First-principles data

At the DFT-PBEsol level, antisite disorder in Mo3Al in Pm-3n (LRO parameter 0.75, ordered = 1, random = 0) shows a shortest distance from Al to the nearest Al of 2.51 Å, a shortest distance from Al to the nearest Mo of 2.48 Å and a shortest distance from Mo to the nearest Mo of 2.35 Å.

According to DFT-PBEsol, randomly placed Al vacancies in OsAl in Pm-3m (6.1 per 100 lattice sites, or 12% of the Al sites) has a shortest distance from Al to the nearest Al of 2.66 Å, a shortest distance from Al to the nearest Os of 2.45 Å and a shortest distance from Os to the nearest Os of 2.33 Å.